Simulation summary

We ran r2SCAN on Sn$_{3}$Ag$_{3}$Cu$_{4}$ (P3m1) (biaxially strained by -4.5% in the (0001) plane) and found that its out-of-plane strain ε$_{⊥}$ for the (0001) orientation is 5.718 %.

When PtPdSi2 (P21/m) (+3.6% biaxial strain in the (010) plane) is calculated with LDA, the density of states N(E) averaged over approximately E$_{F}$ ± 0.2 eV is 0.281 states/eV per atom.

We ran LDA (VWN) on CdB$_{2}$O$_{4}$ (cadmium metaborate) (I4/m) and found that its computed direct band gap is 3.381 eV.

When Al$_{6}$CrTa (P4/mmm) is calculated with r2SCAN (remark: doubtful), the lowest Γ-point phonon frequency excluding acoustic modes (imaginary reported as negative) is 140.0 1/cm.

When Al$_{2}$Ga$_{5}$N$_{7}$ (Imm2) (ordering with Imm2 symmetry, 43% of pairs unlike) is calculated with PBEsol, the relative energy taking the Imm2 atomic ordering with 29% unlike-species pairs as zero is -0.693 meV/atom.

We ran PBEsol on FeGaSi (C2/m) and found that its heat of formation is -0.2 eV atom⁻¹.

We ran LDA on RuO4 (C2/c) (-1% biaxial strain in the (001) plane) and found that its volume per atom is 13 Å³ per atom.

When Lu2YAlO6 (R-3) is calculated with SevenNet-0 (machine-learned potential), the lowest Γ-point phonon frequency excluding acoustic modes (imaginary reported as negative) is 114.8 1/cm.

We ran r2SCAN+rVV10 on CaNiGe2 (Cmcm) and found that its computed electronic band gap is 0.0 eV.

We ran r2SCAN on RuMnV$_{4}$ (P4/mmm) and found that its density of states N(E) averaged over approximately E$_{F}$ ± 0.2 eV is 0.571 states/eV per atom.

We ran LDA on AuScCa (P-62m) (remark: doubtful: it includes the strain energy of another functional's geometry) and found that its heat of formation is -0.4 eV atom⁻¹.

When ordered Rb$_{2}$Zn$_{0.5}$Cd$_{0.5}$Ge$_{0.5}$Sn$_{0.5}$ (Cm) (ordering with Cm symmetry, 50% of pairs unlike) is calculated with PET-OMat-S (machine-learned potential), the volume per atom is 40 Å³ per atom.